Computed values

ωB97M-V//ωB97X-D3(BJ) run on gas-phase protolysis Co(EtCp)2 + HCl → Co(EtCp)Cl + EtCpH, EtCpH: 1-ethylcyclopentadiene (remark: this method missed its lab check on activation energies; DFT didn't confirm the whole path) finished: transition-state enthalpy (298 K, doublet, step 2 of 2) relative to infinitely separated reactants = 78.1 kJ mol⁻¹
r2SCAN-D4//ωB97X-D3(BJ) run on metathesis reaction HfCl₄ + BBr₃ → HfBrCl₃ + BBr₂Cl in the gas phase (remark: not checked against measurements) finished: H(TS) − ΣH(isolated starting reactants) at 298 K for step 2 of 2 on the singlet path = 5.7 kJ mol⁻¹
r2SCAN-D4//ωB97X-D3(BJ) run on gas-phase ligand exchange Ir(acac)(cod) + AlI3 → Ir(cod)I + Al(acac)I2, acac: acetylacetonate, cod: 1,5-cyclooctadiene (remark: not checked against measurements) finished: H(TS) − ΣH(isolated starting reactants) at 298 K for step 2 of 2 on the singlet path = -106.6 kJ mol⁻¹
r2SCAN-D4//ωB97X-D3(BJ) run on gas-phase reaction Ru(C2H5)Cp(CO)2 + Si(O)(OSiH3)2 → Ru(OSi(OSiH3)2(CH2CH3))Cp(CO)2, second reactant: a molecular model of a silanone, which is an Si=O; surface modeled: silica (remark: not checked against measurements) finished: H(TS) − ΣH(isolated starting reactants) at 298 K for step 2 of 2 on the singlet path = -83.9 kJ mol⁻¹
PBE0-D3(BJ)//ωB97X-D3(BJ) run on metathesis reaction MoBr₄ + SiH₂Cl₂ → MoHBr₃ + SiHBrCl₂ in the gas phase (remark: not checked against measurements; part of the path wasn't followed, so the barrier may be higher) finished: ΔH‡ (298 K, triplet path, relative to separated reactants) = 76.1 kJ mol⁻¹
PBE0-D3(BJ)//ωB97X-D3(BJ) run on the gas-phase silylation RhCl(PF3)2 + SiHCl3 → Rh(SiCl3)(PF3)2 + HCl (remark: not checked against measurements) finished: H(TS) − ΣH(isolated starting reactants) at 298 K for step 1 of 2 on the singlet path = -61.4 kJ mol⁻¹
PW6B95-D3(BJ)//ωB97X-D3(BJ) run on the gas-phase ligand exchange Cu(acac)2 + SiH2I2 → Cu(acac)I + SiH2IOC(CH3)(CHC(CH3)(O)), acac: acetylacetonate (remark: not checked against measurements; part of the path wasn't followed, so the barrier may be higher) finished: transition-state enthalpy at 298 K (relative to the separated reactants, doublet path) = 21.1 kJ/mol
r2SCAN-D4//ωB97X-D3(BJ) run on gas-phase protolysis Ru(C2H5)Cp(CO)2 + H2O2 → Ru(OOH)Cp(CO)2 + C2H6 (remark: the same calculation in ωB97M-V missed its lab check on activation energies) finished: H(TS) − ΣH(isolated starting reactants) at 298 K for step 2 of 2 on the singlet path = 55.6 kJ mol⁻¹
PBE0-D3(BJ)//ωB97X-D3(BJ) run on reaction ZrF₄(g) + SiHCl₃(g) → Zr(SiCl₃)F₃(g) + HF(g) (remark: not checked against measurements; DFT didn't confirm the whole path) finished: H(TS) − ΣH(isolated starting reactants) at 298 K for step 1 of 2 on the singlet path = 158.9 kJ mol⁻¹
r2SCAN-D4//ωB97X-D3(BJ) run on metathesis reaction HfF₄ + BCl₃ → HfClF₃ + BCl₂F in the gas phase (remark: not checked against measurements) finished: H(TS) − ΣH(isolated starting reactants) at 298 K for step 2 of 2 on the singlet path = -43.9 kJ mol⁻¹
ωB97M-V//ωB97X-D3(BJ) run on gas-phase addition MoO2(acac)2 + BCl3 → MoO(BCl2O)(acac)2Cl, acac: acetylacetonate (remark: not checked against measurements) finished: H(TS) − ΣH(isolated starting reactants) at 298 K for step 1 of 2 on the singlet path = -8.6 kJ mol⁻¹
r2SCAN-D4//ωB97X-D3(BJ) run on vapor-phase conversion of PtCl₂(CO)₂ to Pt(CH₃C(O)O)Cl(CO)₂ by protonolysis with CH₃C(O)OH (byproduct HCl) (remark: the same calculation in ωB97M-V missed its lab check on activation energies) finished: H(TS) − ΣH(isolated starting reactants) at 298 K for step 2 of 2 on the singlet path = 4.6 kJ mol⁻¹
ωB97M-V//ωB97X-D3(BJ) run on gas-phase reaction CoCp(CO)2 + Si(OCH3)(OSiH3)3 → Co(CH3O)(CO)2 + Si(OSiH3)3(cyclo[CHCHCHCHCH]), second reactant: a molecular model of a methoxy group; surface modeled: silica (remark: not checked against measurements; a lower saddle may exist) finished: ΔHTS (T = 298 K, triplet, step 1/2, rel. to separated reactants) = 133.2 kJ mol⁻¹
PBE0-D3(BJ)//ωB97X-D3(BJ) run on gas-phase ligand exchange Rh(EtCp)(CO)2 + AlCl3 → RhCl(CO)2 + Al(EtCp)Cl2 (remark: not checked against measurements) finished: H(TS) − ΣH(isolated starting reactants) at 298 K for step 1 of 2 on the singlet path = 9.3 kJ mol⁻¹
PW6B95-D3(BJ)//ωB97X-D3(BJ) run on gas-phase ligand exchange SiCl(CH3)3 + SiCl(CH3)3 → SiCl2(CH3)2 + Si(CH3)4 (remark: not checked against measurements; one step's saddle wasn't found in DFT) finished: H(TS) − ΣH(isolated starting reactants) at 298 K for step 1 of 2 on the singlet path = 222.2 kJ mol⁻¹
r2SCAN-D4//ωB97X-D3(BJ) run on metathesis reaction Ru(CH₃)₂Cl₂ + Al(CH₃)₃ → Ru(CH₃)₃Cl + Al(CH₃)₂Cl in the gas phase (remark: not checked against measurements) finished: ΔHTS (T = 298 K, triplet, step 2/2, rel. to separated reactants) = -92.2 kJ mol⁻¹